Simulation summary

| formula | symmetry | case | functional | remark | result |
|---|---|---|---|---|---|
| Ru-Co compound Ru<sub>5</sub>Co | P-3m1 | Ag-for-Ru substitution (site 5 of 5), Ag doping level: 10% | HSEsol | doubtful: the cells may be in different spin or electronic states, so their differences needn't come from the stated change | spin polarization around the Fermi energy -0.03 %; net magnetic moment of the simulation cell (spin only) 5.191 μ_B |
| chromia | - | (010) film, roughly 8 Å in thickness, outermost Cr sites occupied by Mn | GGA-PBEsol | doubtful | spin polarization around the Fermi energy 90.39 % |
| Ni3Si | Pm-3m | Na substituting for Si, 1 in 8 | r2SCAN-L | - | spin polarization around the Fermi energy -18.18 %; highest spin magnetic moment among all atomic sites 0.142 μ_B |
| Y4FeGa12 | Im-3m | neutral Y vacancy, 34-atom cell | r²SCAN | - | spin polarization around the Fermi energy -12.96 %; highest spin magnetic moment among all atomic sites 2.396 μ_B |
| Y<sub>2</sub>Co<sub>4</sub>Si<sub>3</sub>P | P4mm | neutral Y vacancy (next to 8 Co, 4 P and 4 Si), calculated in a cell of 40 atoms | GGA-PBEsol | doubtful: the average over energy may be far from the value at the Fermi level itself, and can even change the other way | spin polarization around the Fermi energy 3.37 % |
| Zr-Fe-Al compound Zr<sub>2</sub>FeAl<sub>3</sub> | R-3m | neutral Zr-on-Fe antisite, calculated in a cell of 24 atoms | GGA-PBEsol | doubtful | spin polarization around the Fermi energy -5.43 %; net magnetic moment of the simulation cell (spin only) 4.366 μ_B |
| Sr-La compound SrLa<sub>4</sub> | I4/mmm | Eu-for-Sr substitution, 1 of 5 replaced | r²SCAN | - | spin polarization around the Fermi energy 24.13 %; net magnetic moment of the simulation cell (spin only) 5.542 μ_B; highest spin magnetic moment among all atomic sites 7.558 μ_B |
| vanadium hafnium selenide (VHf<sub>2</sub>Se<sub>6</sub>) | P-31m | - | r2SCAN+rVV10 | - | spin polarization around the Fermi energy 67.55 %; highest spin magnetic moment among all atomic sites 1.508 μ_B |
| palladium monotelluride | - | (11-20) film, roughly 10 Å in thickness, outermost Pd sites occupied by Fe | GGA-PBEsol | doubtful | spin polarization around the Fermi energy -25.31 % |
| Mo4GaS8 | F-43m | Se substituting for S (3-fold site), 3.12% Se | r²SCAN | - | spin polarization around the Fermi energy -25.21 %; net magnetic moment of the simulation cell (spin only) 3.999 μ_B; highest spin magnetic moment among all atomic sites 0.222 μ_B |
| ScIrCoIn | F-43m | (110) surface, 4.4 Å film | GGA-PBEsol | - | spin polarization around the Fermi energy -48.62 %; highest spin magnetic moment among all atomic sites 0.765 μ_B |
| yttrium cobalt germanide (Y<sub>2</sub>Co<sub>3</sub>Ge) | R-3m | neutral Co-on-Y antisite, calculated in a cell of 24 atoms | HSE | - | spin polarization around the Fermi energy 6.81 %; net magnetic moment of the simulation cell (spin only) 16.2 μ_B; highest spin magnetic moment among all atomic sites 1.883 μ_B |
| Nb-Co compound NbCo<sub>2</sub> | Fd-3m | Ru-for-Nb substitution, 1 of 8 replaced | HSE | - | spin polarization around the Fermi energy 5.43 %; highest spin magnetic moment among all atomic sites 2.203 μ_B |
| Zr-Nb-Mn compound ZrNb<sub>4</sub>Mn<sub>5</sub> | P4/mmm | (110) slab, 4.3-Å-thick slab | GGA-PBEsol | - | spin polarization around the Fermi energy -32.31 %; highest spin magnetic moment among all atomic sites 1.716 μ_B |
| Pd-Ni compound Pd<sub>5</sub>Ni | R32 | (10-10) slab, 6.7-Å-thick slab | GGA-PBEsol | doubtful | spin polarization around the Fermi energy -46.94 % |
| Cu3V2O8 | P-1 | Zr substituting for V, 1 in 4 | GGA-PBEsol | doubtful: two programs disagree under PBEsol | spin polarization around the Fermi energy -14.45 %; net magnetic moment of the simulation cell (spin only) 3.045 μ_B |
| Ir-Co-Ga compound Ir<sub>6</sub>CoGa<sub>5</sub> | Immm | (001) slab, 6.4-Å-thick slab | GGA-PBEsol | - | spin polarization around the Fermi energy -13.30 % |
| Co-Rh-Pd compound CoRh<sub>2</sub>Pd<sub>12</sub> | C2/m | - | HISS | - | spin polarization around the Fermi energy -65.09 %; highest spin magnetic moment among all atomic sites 2.514 μ_B |
| VSnPt2Se8 | C2/m | sheet, 1 layer | BEEF-vdW | doubtful: differences from other cells or methods may come from unequal k-meshes, smearings or other settings | spin polarization around the Fermi energy 80.53 % |
| Mn-Co-Ga compound MnCo<sub>4</sub>Ga<sub>3</sub> | R-3m | Ge-for-Ga substitution (14-fold site), 1 of 12 replaced | r²SCAN | doubtful: the average over energy may be far from the value at the Fermi level itself, and can even change the other way | spin polarization around the Fermi energy 15.14 % |
| Sr-Ni compound Sr<sub>2</sub>Ni<sub>3</sub> | - | (100) film, roughly 8 Å in thickness, outermost Sr sites occupied by Ca | r²SCAN | - | spin polarization around the Fermi energy -46.54 %; highest spin magnetic moment among all atomic sites 0.661 μ_B |
| MgNi2O4 | C2/m | Zn substituting for Ni (site 1 of 3), 1 in 8 | vdW-DF2 | - | spin polarization around the Fermi energy 79.20 %; net magnetic moment of the simulation cell (spin only) 5.986 μ_B; highest spin magnetic moment among all atomic sites 0.766 μ_B |
| gadolinium trihydride | P-3c1 | neutral Gd vacancy, calculated in a cell of 24 atoms | HISS | doubtful | spin polarization around the Fermi energy 39.95 % |
| CrTaC2 | P4/mmm | (110) surface, 4.3 Å film | HSE | doubtful | spin polarization around the Fermi energy 30.07 %; highest spin magnetic moment among all atomic sites 2.477 μ_B |